Calculated properties

compound; space group; case; method; result
RbMn2TaS4; Cm; -; r²SCAN+rVV10; "density 3.68 g/cm³; energy above competing phases 262 meV/atom; cohesive energy 4.57 eV/atom"
Br1 C1 Cl1 Sc2; P3m1, #156; -; HSE06; calculated band gap 1.54 eV
NaBeAs; P-6m2; -; HSEsol; calculated band gap 1.01 eV
Pt1 Ti3; Pm-3m, #221; (110) surface plane; r²SCAN; work function 2.98 eV